In2SnTeO8 (space group Cmmm) / mBJ / calculated lowest direct bandgap: 2.666 eV
RuNi₂AgAl₄ (space group P4/mmm, tetragonal) / DFT-PBEsol / frequency of the lowest Γ-point optical mode (negative values denote imaginary frequencies): 101.1 cm⁻¹ / e-ph resistivity at room temperature (I ∥ ab): 15.27 μΩ-cm / phonon-limited resistivity along the c axis at room temperature: 17.81 μΩ-cm / electron-phonon interaction constant lambda: 0.406 / electron mean free path at room temperature: 9.176 nm
V7Cr (space group I4/mmm), -1.5% biaxial strain in the (001) plane / PET-MAD-S 1.6 (machine-learned potential) / strain energy: 4.348 meV per atom / mean in-plane stress σ∥ (positive = tensile): -3.630 GPa
MgZn3S3Se (space group Cm) / DFT-PBEsol / highest Γ-point phonon frequency of the simulation cell: 352.4 cm⁻¹
PbLa₂SnO₆ (space group R3, rhombohedral) / r²SCAN+rVV10 / electron effective mass: 1.68 m_e
Cu₂Al₂SeS₃ (space group C2, monoclinic), +2% strain applied along the [010] axis / DFT-HSE06 / calculated energy gap: 2.81 eV
CaHOF (space group Pmn2₁, orthorhombic) / rMS-RPBEl / ΔEf: -2.49 eV per atom
Mo₂Si₃C₅ (space group R3m, rhombohedral), -1.5% strain applied along the [0001] axis / r²SCAN+D3(BJ)+SOC / electronic density of states near the Fermi level (within about 0.2 eV): 0.302 states/eV per atom
CsRbAuF₆ (space group Cm, monoclinic), ε_biax = +3% in the (010) plane, all other strains zero / DFT-r2SCAN (remark: doubtful: two programs disagree under PBEsol) / shortest Rb–X distance (X in the first shell): 2.950 Å / longest center-to-vertex distance in the Rb coordination polyhedron: 3.307 Å
Sc₂CuPd (space group Fm-3m, cubic) / DFT-HSE06 / frequency of the lowest Γ-point optical mode (negative values denote imaginary frequencies): 76.42 cm⁻¹
LaRhNiP₂ (space group I-4m2, tetragonal) / DFT-PBEsol / cell parameter a: 4.024 Å / lattice constant c: 9.697 Å / ρ_calc: 7.668 g cm⁻³ / mean nearest-neighbour (NN) spacing: 2.501 Å
Cs₂SnBrCl₃I₂ (space group Fmm2, orthorhombic), ε_biax = +3% in the (100) plane / DFT-HSE06 / calculated lowest direct bandgap: 1.878 eV
Hg₃ZnS₄ (space group P-43m, cubic) / PET-OMAD-S (machine-learned potential) / volume: 23.6 Å^3/atom
Lu4S4TeSe (space group C2/m) / DFT-r2SCAN / harmonic mean of the directional hole effective masses: 0.681 m_e / highest Γ-point phonon frequency of the simulation cell: 334.4 cm⁻¹ / alloy formation enthalpy from the Immm parent compounds Lu₂S₂Se and Lu₂S₂Te: 13.11 meV per atom
Ag₅Cu (space group P-3m1, trigonal) / DFT-PBEsol / ΔEf: 0.05 eV per atom
Sn₂PbSi (space group P-6m2, hexagonal), -1% strain applied along the [0001] axis / DFT-PBEsol / frequency of the lowest Γ-point optical mode (negative values denote imaginary frequencies): 17.18 cm⁻¹